Computed values

Formula, Symmetry, Case, Functional, Remark, Metastable ε(+1/0) − Ev [eV], Metastable Ec − ε(+1/0) [eV]
monoclinic HfO2, P21/c, Lu on Hf's site next to N on O's site, HSE, the host may rearrange around Lu_Hf–N_O(+1), 2.20, 3.48